With MACE-MPA-0 (machine-learned potential), we obtain for tristrontium aluminate (Sr3Al2O6) (space group I4/mmm) an energy of formation of -3.04 eV per atom. In experiments on Sr3Al2O6 (Pa-3), the formation enthalpy is -3544.7 kJ/mol (298 K).